Calculated properties

Task: estimate the r2SCAN+rVV10 result for C12H32CaO19 (space group C2).
Answer: average Bader charge of Ca 1.67 e, average Bader charge of H 0.41 e, average Bader charge of C 0.71 e and average Bader charge of O -1.23 e

Task: estimate the r2SCAN result for Ta3Nb4Sn (space group P4/mmm).
Answer: average volume of tantalum atoms by Bader partitioning 18.8 Å³, average volume of niobium atoms by Bader partitioning 17.2 Å³ and average volume of tin atoms by Bader partitioning 22.3 Å³

Task: estimate the r2SCAN result for Al5Ga (space group Cmmm).
Answer: average Bader charge of Ga -0.87 e and average Bader charge of Al 0.17 e

Q: What does r2SCAN give for YRu2Ge2B (space group P4/mmm)?
A: The interband contribution to ε2 at 3 eV is 13 and the interband contribution to ε2 at 5 eV is 12.